## amorphous Al3O3N network, one triplet O2 molecule
PBE0-D3(BJ) on r²SCAN+rVV10 geometries results
remark: not checked against measurements; a learned potential made the glass; the search can miss sites where the gas takes an electron or reacts; for the intact gas, which may also react with the glass; may be too low, as a cell with no path isn't counted; in some cells the gas reacts beyond the saddle, or the gas is partly an ion, which semilocal DFT favours, or some of the gas's spin passes to the glass, or another electronic state may be lower, or the barrier is only a lower bound for its path, or a lower path may be missing
overall diffusion barrier along the optimal minimum-energy path (MEP) through the glass, referenced to the lowest-energy site (4-cell median): 3.37 eV